Computed values

r2SCAN gives an O atom (bonded to 4 In; 3.72 Å from the defect) at interstitial H (charge +1; as a hydroxyl; nearest metals Zn at 2.4 Å, Zn at 2.5 Å, Ga at 2.6 Å, In at 2.8 Å and Zn at 2.8 Å) in amorphous InGaZnO4 (cooled at 270 K/ps) (remark: such values missed their lab check; a learned potential made the glass; includes a lasting rearrangement of the glass) a nuclear quadrupole coupling constant C_Q of ¹⁷O of 2.14 MHz and a quadrupolar asymmetry parameter ηQ of 0.42. r2SCAN predicts that an O atom (bonded to 1 In, 2 Ga and 1 Zn; 3.65 Å from the defect) at interstitial H (charge -1; as a hydroxyl; nearest metals Ga at 2.4 Å, Ga at 2.7 Å, In at 2.7 Å, Ga at 2.8 Å and Ga at 3.1 Å) in amorphous In-Ga-Zn oxide (In:Ga:Zn = 2:1:1) (remark: such values missed their lab check; a learned potential made the glass; the structure isn't a minimum in HSE06; it may ionize in a larger cell; metals trap two of the electrons, and in HSE06 such forms are almost never as stable as charge +1) has a nuclear quadrupole coupling constant C_Q of ¹⁷O of -1.94 MHz and a quadrupolar asymmetry parameter ηQ of 0.85. r2SCAN predicts that an O atom (bonded to 4 In; 2.81 Å from the defect) at interstitial H (charge -1; as H on metal; nearest metals In at 1.7 Å, In at 2.2 Å, Zn at 2.3 Å, Zn at 3.4 Å and In at 3.5 Å) in amorphous oxide with a metal composition of In:Ga:Zn = 10:1:1 (remark: such values missed their lab check; a learned potential made the glass; usually not the lowest form at this charge; includes a lasting rearrangement of the glass) has a nuclear quadrupole coupling constant C_Q of ¹⁷O of 2.26 MHz and a quadrupolar asymmetry parameter ηQ of 0.83. r2SCAN gives an O atom (bonded to 2 In and 1 Zn; 3.98 Å from the defect) at an O vacancy (charge 0; the missing O was bonded to 1 In and 3 Zn; nearest metals In at 1.9 Å, Zn at 2.0 Å, Zn at 2.5 Å, Zn at 2.6 Å and Zn at 3.3 Å) in non-crystalline In-Zn oxide of metal composition In:Zn = 1:2 (remark: such values missed their lab check; a learned potential made the glass; the structure isn't a minimum in HSE06; includes a lasting rearrangement of the glass) a nuclear quadrupole coupling constant C_Q of ¹⁷O of 5.21 MHz and a quadrupolar asymmetry parameter ηQ of 0.10. HSE06 on r2SCAN geometries gives an O atom (bonded to 2 In and 1 Ga; 2.35 Å from the defect) at an O vacancy holding one H (charge +1; as H on metal; the missing O was bonded to 3 In and 1 Ga; nearest metals Ga at 1.7 Å, In at 2.2 Å, In at 2.5 Å, Ga at 3.3 Å and In at 3.4 Å) in amorphous In-Ga oxide (In:Ga = 3:1) (remark: such values missed their lab check; a learned potential made the glass) a nuclear quadrupole coupling constant C_Q of ¹⁷O of 5.95 MHz. HSE06 on r2SCAN geometries predicts that an O atom (bonded to 1 In, 1 Ga and 1 Zn; 3.07 Å from the defect) at an O vacancy holding one H (charge -1; as H on metal; the missing O was bonded to 1 In and 2 Ga; nearest metals Ga at 1.5 Å, Ga at 1.7 Å, In at 2.7 Å, Zn at 3.1 Å and In at 3.5 Å) in amorphous oxide with a metal composition of In:Ga:Zn = 1:3:2 (remark: such values missed their lab check; a learned potential made the glass; metals trap two of the electrons, and in HSE06 such forms are almost never as stable as charge +1) has a nuclear quadrupole coupling constant C_Q of ¹⁷O of 5.43 MHz. HSE06 on r2SCAN geometries gives an O atom (bonded to 4 Zn at 1.94 to 2.15 Å) in amorphous In-Zn oxide (In:Zn = 1:5) (defect-free, quenched sample 1) (remark: such values missed their lab check; a learned potential made the glass) a nuclear quadrupole coupling constant C_Q of ¹⁷O of 1.63 MHz. HSE06 on r2SCAN geometries gives an O atom (bonded to 1 In and 2 Ga; to 2 In and 2 Ga without the defect; 1.95 Å from the defect) at an O vacancy (charge +2; the missing O was bonded to 1 In and 2 Ga; nearest metals Ga at 2.0 Å, In at 2.1 Å, Ga at 2.3 Å, Zn at 2.7 Å and In at 3.4 Å) in amorphous oxide with a metal composition of In:Ga:Zn = 3:1:1 (remark: such values missed their lab check; a learned potential made the glass) a nuclear quadrupole coupling constant C_Q of ¹⁷O of 5.57 MHz. HSE06 on r2SCAN geometries gives an O atom (bonded to 3 Zn; to 1 In and 3 Zn without the defect; 3.46 Å from the defect) at interstitial H (charge +1; as a hydroxyl; nearest metals Zn at 2.3 Å, Zn at 2.4 Å, Zn at 2.4 Å, In at 2.5 Å and Zn at 2.6 Å) in amorphous In-Ga-Zn oxide (In:Ga:Zn = 1:1:4) (remark: such values missed their lab check; a learned potential made the glass; includes a lasting rearrangement of the glass) a nuclear quadrupole coupling constant C_Q of ¹⁷O of 3.34 MHz. HSE06 on r2SCAN geometries predicts that an O atom (bonded to 2 Ga and 1 Zn; 3.95 Å from the defect) at an O vacancy holding one H (charge +1; as H on metal; the missing O was bonded to 2 Ga and 1 Zn; nearest metals Ga at 1.8 Å, Zn at 2.0 Å, Ga at 2.5 Å, Zn at 3.1 Å and Ga at 3.3 Å) in non-crystalline Ga-Zn oxide of metal composition Ga:Zn = 2:1 (remark: such values missed their lab check; a learned potential made the glass) has a nuclear quadrupole coupling constant C_Q of ¹⁷O of 6.25 MHz. LAK on r2SCAN geometries gives an O atom (bonded to 2 In and 2 Zn; to 3 In and 1 Zn without the defect; 2.55 Å from the defect) at interstitial H (charge -1; as H on metal; nearest metals In at 1.8 Å, Zn at 1.8 Å, In at 3.0 Å, Zn at 3.1 Å and Zn at 3.2 Å) in amorphous oxide with a metal composition of In:Ga:Zn = 2:1:2 (remark: such values missed their lab check; a learned potential made the glass; usually not the lowest form at this charge) a nuclear quadrupole coupling constant C_Q of ¹⁷O of -4.02 MHz. r2SCAN predicts that an O atom (of a hydroxyl; neighbours Ga at 1.92 Å (which has 5 O), Zn at 2.07 Å (4 O), In at 2.52 Å (5 O); H at 0.992 Å; 0.99 Å from the defect) at interstitial H (charge +1; as a hydroxyl; nearest metals Zn at 2.3 Å, Ga at 2.4 Å, Zn at 2.7 Å, In at 2.8 Å and Ga at 2.9 Å) in amorphous oxide with a metal composition of In:Ga:Zn = 3:1:2 (remark: such values missed their lab check; a learned potential made the glass) has a nuclear quadrupole coupling constant C_Q of ¹⁷O of -5.08 MHz and a quadrupolar asymmetry parameter ηQ of 0.52. LAK on r2SCAN geometries gives an O atom (bonded to 1 In and 3 Zn; 2.67 Å from the defect) at interstitial H (charge +1; as a hydroxyl; nearest metals Zn at 2.5 Å, In at 2.5 Å, Ga at 2.6 Å, Zn at 2.7 Å and Zn at 3.0 Å) in amorphous oxide with a metal composition of In:Ga:Zn = 5:1:6 (remark: such values missed their lab check; a learned potential made the glass; includes a lasting rearrangement of the glass; the sign means little, as η is near 1) a nuclear quadrupole coupling constant C_Q of ¹⁷O of -2.11 MHz. LAK on r2SCAN geometries gives an O atom (bonded to 3 In; 3.67 Å from the defect) at interstitial H (charge -1; as H on metal; nearest metals Zn at 1.7 Å, Zn at 1.8 Å, Zn at 1.9 Å, In at 3.3 Å and In at 3.3 Å) in amorphous In-Ga-Zn oxide (In:Ga:Zn = 5:1:3) (remark: such values missed their lab check; a learned potential made the glass; usually not the lowest form at this charge) a nuclear quadrupole coupling constant C_Q of ¹⁷O of 5.72 MHz. r2SCAN predicts that an O atom (bonded to 4 In at 2.18 to 2.31 Å) in In2O3 (amorphous) (undefected host, quenched structure no. 3) (remark: such values missed their lab check; a learned potential made the glass) has a nuclear quadrupole coupling constant C_Q of ¹⁷O of -1.86 MHz and a quadrupolar asymmetry parameter ηQ of 0.60. r2SCAN gives an O atom (bonded to 2 In and 2 Ga; 3.84 Å from the defect) at interstitial H (charge -1; as a hydroxyl; nearest metals Ga at 2.3 Å, In at 2.6 Å, Ga at 2.7 Å, In at 3.0 Å and Ga at 3.5 Å) in non-crystalline In-Ga oxide of metal composition In:Ga = 2:1 (remark: such values missed their lab check; a learned potential made the glass; it may ionize in a larger cell; metals trap two of the electrons, and in HSE06 such forms are almost never as stable as charge +1; includes a lasting rearrangement of the glass) a nuclear quadrupole coupling constant C_Q of ¹⁷O of 1.02 MHz and a quadrupolar asymmetry parameter ηQ of 0.59. LAK on r2SCAN geometries gives an O atom (bonded to 2 In and 1 Ga; 2.68 Å from the defect) at interstitial H (charge -1; as H on metal; nearest metals In at 1.9 Å, In at 2.0 Å, Ga at 2.8 Å, In at 3.0 Å and In at 3.1 Å) in amorphous In-Ga-Zn oxide (In:Ga:Zn = 4:1:1) (remark: such values missed their lab check; a learned potential made the glass; usually not the lowest form at this charge) a nuclear quadrupole coupling constant C_Q of ¹⁷O of 4.64 MHz. LAK on r2SCAN geometries gives an O atom (bonded to 2 Ga; to 3 Ga without the defect; 2.11 Å from the defect) at an O vacancy holding one H (charge +1; as H on metal; the missing O was bonded to 3 Ga; nearest metals Ga at 2.0 Å, Ga at 2.2 Å, Ga at 2.7 Å, Ga at 3.0 Å and Ga at 3.3 Å) in amorphous In-Ga oxide (In:Ga = 1:5) (remark: such values missed their lab check; a learned potential made the glass; includes a lasting rearrangement of the glass; the sign means little, as η is near 1) a nuclear quadrupole coupling constant C_Q of ¹⁷O of 4.15 MHz. HSE06 on r2SCAN geometries predicts that an O atom (bonded to 1 Ga and 3 Zn; 2.89 Å from the defect) at an O vacancy holding one H (charge -1; as H on metal; the missing O was bonded to 4 Zn; nearest metals Zn at 1.7 Å, Zn at 2.1 Å, Zn at 2.2 Å, Zn at 2.7 Å and Ga at 3.1 Å) in non-crystalline Ga-Zn oxide of metal composition Ga:Zn = 1:5 (remark: such values missed their lab check; a learned potential made the glass; it may ionize in a larger cell; metals trap two of the electrons, and in HSE06 such forms are almost never as stable as charge +1; the sign means little, as η is near 1) has a nuclear quadrupole coupling constant C_Q of ¹⁷O of 2.63 MHz. HSE06 on r2SCAN geometries gives an O atom (bonded to 2 In and 2 Zn at 1.91 to 2.32 Å) in amorphous oxide with a metal composition of In:Ga:Zn = 1:1:2 (undefected host, quenched structure no. 4) (remark: such values missed their lab check; a learned potential made the glass) a nuclear quadrupole coupling constant C_Q of ¹⁷O of -2.70 MHz. r2SCAN with semicore states gives an O atom (bonded to 2 In and 2 Zn at 1.96 to 2.24 Å) in non-crystalline In-Zn oxide of metal composition In:Zn = 2:1 (undefected host, quenched structure no. 2) (remark: such values missed their lab check; a learned potential made the glass) a nuclear quadrupole coupling constant C_Q of ¹⁷O of -3.13 MHz. r2SCAN predicts that an O atom (bonded to 1 In and 2 Ga; 2.40 Å from the defect) at interstitial H (charge +1; as a hydroxyl; nearest metals Ga at 2.4 Å, In at 2.6 Å, In at 2.7 Å, In at 3.0 Å and Ga at 3.3 Å) in amorphous oxide with a metal composition of In:Ga:Zn = 2:2:1 (remark: such values missed their lab check; a learned potential made the glass; includes a lasting rearrangement of the glass) has a nuclear quadrupole coupling constant C_Q of ¹⁷O of 5.46 MHz and a quadrupolar asymmetry parameter ηQ of 0.66. r2SCAN gives an O atom (neighbours Ga at 1.84 Å (which has 4 O), Ga at 1.96 Å (5 O), Zn at 2.02 Å (4 O); 1.92 Å from the defect) at an O vacancy (charge +2; the missing O was bonded to 2 Ga and 1 Zn; nearest metals Ga at 1.9 Å, Ga at 2.0 Å, Zn at 2.2 Å, Zn at 3.1 Å and Ga at 3.2 Å) in non-crystalline Ga-Zn oxide of metal composition Ga:Zn = 1:1 (remark: such values missed their lab check; a learned potential made the glass) a nuclear quadrupole coupling constant C_Q of ¹⁷O of 5.43 MHz and a quadrupolar asymmetry parameter ηQ of 0.75. r2SCAN with semicore states predicts that an O atom (bonded to 2 Ga and 1 Zn at 1.87 to 1.96 Å) in amorphous In-Ga-Zn oxide (In:Ga:Zn = 1:2:1) (defect-free, quenched sample 4) (remark: such values missed their lab check; a learned potential made the glass) has a nuclear quadrupole coupling constant C_Q of ¹⁷O of 4.67 MHz. HSE06 on r2SCAN geometries gives an O atom (bonded to 2 In and 1 Ga; 3.27 Å from the defect) at interstitial H (charge +1; as a hydroxyl; nearest metals Ga at 2.4 Å, Ga at 2.5 Å, Ga at 2.8 Å, Ga at 2.8 Å and In at 3.2 Å) in amorphous oxide with a metal composition of In:Ga:Zn = 2:3:1 (remark: such values missed their lab check; a learned potential made the glass) a nuclear quadrupole coupling constant C_Q of ¹⁷O of 5.59 MHz. HSE06 on r2SCAN geometries predicts that an O atom (bonded to 2 In and 1 Zn; 3.30 Å from the defect) at interstitial H (charge +1; as a hydroxyl; nearest metals Ga at 2.5 Å, In at 2.5 Å, In at 2.6 Å, Ga at 2.7 Å and In at 2.8 Å) in amorphous oxide with a metal composition of In:Ga:Zn = 4:2:3 (remark: such values missed their lab check; a learned potential made the glass) has a nuclear quadrupole coupling constant C_Q of ¹⁷O of 3.84 MHz. HSE06 on r2SCAN geometries predicts that an O atom (bonded to 3 Ga; 3.05 Å from the defect) at interstitial H (charge +1; as a hydroxyl; nearest metals Zn at 2.4 Å, Ga at 2.6 Å, Ga at 2.6 Å, Zn at 2.8 Å and Zn at 2.8 Å) in non-crystalline Ga-Zn oxide of metal composition Ga:Zn = 5:1 (remark: such values missed their lab check; a learned potential made the glass) has a nuclear quadrupole coupling constant C_Q of ¹⁷O of 6.23 MHz.